When ordered ReSe₁.₅Te₀.₅ in P3m1, No. 156 (with the lattice vectors of W₂Se₃Te) is calculated with WC, the D(E) averaged from about 0.2 eV below to about 0.2 eV above EF is 0.832 states/eV per atom, the electron spin polarization in an energy window around EF is 9.69 % and the largest atomic spin magnetic moment is 0.219 μ_B.

We ran LDA on 1T-tantalum diselenide and found that its D(E) averaged from about 0.2 eV below to about 0.2 eV above EF is 0.472 states/eV per atom and its Fermi velocity averaged over the Fermi surface is 5.922 10⁵ m/s.

We ran PBEsol on mercury telluride in P6₃/mmc, No. 194 (remark: doubtful) and found that its D(E) averaged from about 0.2 eV below to about 0.2 eV above EF is 0.358 states/eV per atom.

We ran SCAN on VGeSi in Fdd2 (+0.75% uniaxial strain along [100]) and found that its D(E) averaged from about 0.2 eV below to about 0.2 eV above EF is 0.555 states/eV per atom.

We ran PBE on RuNbO₄ (ruthenium niobium oxide) in Cmmm, No. 65 (ε_[100] = +2.4%, uniaxial) and found that its D(E) averaged from about 0.2 eV below to about 0.2 eV above EF is 0.814 states/eV per atom.

We ran WC on TiNbMoSi₆ (titanium niobium molybdenum silicide) in P2, No. 3 (+2.25% (001) biaxial strain) and found that its D(E) averaged from about 0.2 eV below to about 0.2 eV above EF is 0.337 states/eV per atom.

When Mn₃ZnN (manganese zinc nitride) in Pm3̄m, No. 221 (-2% (001) biaxial strain) is calculated with PBEsol, the D(E) averaged from about 0.2 eV below to about 0.2 eV above EF is 0.788 states/eV per atom, the electron spin polarization in an energy window around EF is -14.72 %, the largest atomic spin magnetic moment is 1.178 μ_B, the strain-induced change in total energy is 16.24 meV atom⁻¹ and the mean biaxial stress (tension positive) is -12.33 GPa. As measured, unstrained Mn3ZnN (cubic, Pm-3m) has an ordered moment of 0.617 μB (for Mn, 4.2 K, Mn I site).

We ran PBE on niobium disilicide in I4/mmm, No. 139 (with the lattice vectors of MoSi₂) and found that its D(E) averaged from about 0.2 eV below to about 0.2 eV above EF is 0.317 states/eV per atom and its Fermi velocity averaged over the Fermi surface is 6.827 10⁵ m/s.

When Ti₂NbTaSi₄ (titanium niobium tantalum silicide) in Pmmm, No. 47 (+0.8% (010) biaxial strain) is calculated with PBE (remark: doubtful: the k-mesh, or the interpolation on it, may be too coarse), the D(E) averaged from about 0.2 eV below to about 0.2 eV above EF is 0.542 states/eV per atom.

When As₂Nb₃P₂Ta in Cm, No. 8 (-2% (001) biaxial strain) is calculated with r2SCAN, the D(E) averaged from about 0.2 eV below to about 0.2 eV above EF is 0.148 states/eV per atom, the strain-induced change in total energy is 13.09 meV atom⁻¹ and the mean biaxial stress (tension positive) is -6.258 GPa.

When Ga2S3 in R-3c (on the lattice of In2S3) is calculated with PBE+D3(BJ) (remark: doubtful), the D(E) averaged from about 0.2 eV below to about 0.2 eV above EF is 0.033 states/eV per atom.

When VCoNiSi (vanadium cobalt nickel silicide) in I4̄m2, No. 119 (at a pressure of 16 GPa) is calculated with PBEsol (remark: doubtful), the D(E) averaged from about 0.2 eV below to about 0.2 eV above EF is 0.661 states/eV per atom.